Simulation summary

Task: estimate the r²SCAN + spin-orbit coupling result for electrons in the conduction band of magnesium metaphosphate in #15.
Answer: thermopower at 600 K for a doping level of 1e+18 cm⁻³ -498 μV/K, thermopower at 600 K for a doping level of 1e+19 cm⁻³ -302 μV/K and thermopower at 600 K for a doping level of 1e+20 cm⁻³ -127 μV/K

Task: estimate the r²SCAN + spin-orbit coupling result for electrons in the conduction band of CaLaAgF6 in #143.
Answer: thermopower at 600 K for a doping level of 1e+18 cm⁻³ -544 μV/K, thermopower at 600 K for a doping level of 1e+19 cm⁻³ -347 μV/K, thermopower at 600 K for a doping level of 1e+20 cm⁻³ -164 μV/K and thermopower at 600 K for a doping level of 1e+21 cm⁻³ -46 μV/K